Calculated properties

Compound & Space group & Theory & Result \\
\hline
monoclinic LaSi$_{5}$ & C2/m & DFT-r2SCAN & real part ε$_{1}$ of the complex permittivity for 633 nm light 9.7; imaginary permittivity ε″ at 633 nm 20 \\
YAu11Ga & C2/m & DFT-r2SCAN & ε$_{2}$^inter(3 eV) 9.3; ε$_{2}$^inter(5 eV) 5.1 \\
tetragonal Zn$_{4}$AgBa$_{2}$Si$_{3}$ & P$\bar{4}$m2 & DFT-r2SCAN & plasma frequency 3.04 eV; v$_{F}$,rms 4.54 ×10⁵ m/s; ρ·λ 32.8 ×10⁻¹⁶ Ω m²; smallest intraband plasma frequency 2.47 eV; maximum plasma frequency 3.29 eV; ρλ product along the best axis 29.3 ×10⁻¹⁶ Ω m² \\
orthorhombic Mn$_{23}$B$_{2}$C$_{4}$ & Imm2 & DFT-r2SCAN & magnetisation μ$_{0M}$ 0.017 T; spin polarization at the Fermi level 1 % \\
LaAc2NpO8 & P2/m & DFT-r2SCAN & lanthanum electric field gradient (V$_{zz}$) -20.1 ×10²¹ V/m²; quadrupole asymmetry parameter for lanthanum 0.05; unsigned quadrupole coupling constant (QCC) of La 99.9 MHz; La NQR frequency ν$_{NQR}$ (highest line) 21.4 MHz; actinium electric field gradient (V$_{zz}$) 26.5 ×10²¹ V/m²; quadrupole asymmetry parameter for actinium 0.81 \\
monoclinic InRb$_{2}$HCl$_{6}$ & Cm & r2SCAN+rVV10 & Rb 4p PDOS per atom integrated over occupied states 6.0; centroid of the occupied Rb 4p PDOS (E$_{VBM}$ = 0) -8.44 eV; In 5s PDOS per atom integrated over occupied states 0.8; centroid of the occupied In 5s PDOS (E$_{VBM}$ = 0) -5.77 eV; In 5p PDOS per atom integrated over occupied states 1.4; H 1s PDOS per atom integrated over occupied states 0.4 \\
cubic InNi$_{4}$La & F$\bar{4}$3m & DFT-r2SCAN & ⟨V$_{Bader}$⟩(La) 18.6 Å3; ⟨V$_{Bader}$⟩(Ni) 13.6 Å3; ⟨V$_{Bader}$⟩(In) 17.9 Å3 \\
orthorhombic ordered CsK$_{0.5}$Li$_{0.5}$Se & Ibam & r2SCAN+rVV10 & density-of-states mass of conduction electrons 0.30 m_e; N$_{c}$ at 300 K 4.1e+18 cm⁻³; gap to the next-higher conduction band 0.10 eV; effective mass of holes 2.1 m_e; valence-band density-of-states effective mass 5.6 m_e; 300 K effective density of valence-band states N$_{V}$ 3.3e+20 cm⁻³ \\
cubic RhSrF$_{6}$ & Fm$\bar{3}$m & DFT-r2SCAN & strontium electric field gradient (V$_{zz}$) -3.36 ×10²¹ V/m²; quadrupole asymmetry parameter for strontium 0.00; unsigned quadrupole coupling constant (QCC) of Sr 24.8 MHz; Sr NQR frequency ν$_{NQR}$ (highest line) 4.13 MHz; rhodium electric field gradient (V$_{zz}$) -27.0 ×10²¹ V/m²; quadrupole asymmetry parameter for rhodium 0.00 \\
MgAl2Br8 & C2/c & r2SCAN+rVV10 & ⟨V$_{Bader}$⟩(Mg) 6.0 Å3; ⟨V$_{Bader}$⟩(Al) 5.3 Å3; ⟨V$_{Bader}$⟩(Br) 39.4 Å3 \\
cubic MnWVTi & F$\bar{4}$3m & DFT-r2SCAN & ε$_{2}$^inter(0.5 eV) 74; ε$_{2}$^inter(0.75 eV) 35; ε$_{2}$^inter(1 eV) 22; ε$_{2}$^inter(1.25 eV) 21; ε$_{2}$^inter(1.5 eV) 25; ε$_{2}$^inter(2 eV) 36 \\
rhombohedral AlZr$_{2}$N & R$\bar{3}$m & DFT-r2SCAN & ⟨V$_{Bader}$⟩(Zr) 14.6 Å3; ⟨V$_{Bader}$⟩(Al) 24.3 Å3; ⟨V$_{Bader}$⟩(N) 12.2 Å3 \\
tetragonal La$_{3}$PN$_{5}$ & I4/mcm & DFT-HSE06 & calculated E$_{g}$ 0.0 eV \\
monoclinic Tb$_{2}$SmRb$_{3}$Te$_{6}$ & C2/m & r2SCAN+rVV10 & average electron effective mass 0.48 m_e \\
orthorhombic Cr$_{2}$PbKF$_{9}$ & Pnma & r2SCAN+U & theoretical density 4.68 g cm⁻³ \\
cubic GaRuCoTi & F$\bar{4}$3m & DFT-r2SCAN & small-sphere absorption in water over the 400–700 nm range 7.4 μm²/μm³; small-sphere absorption in water over the 700–1350 nm range 2.4 μm²/μm³ \\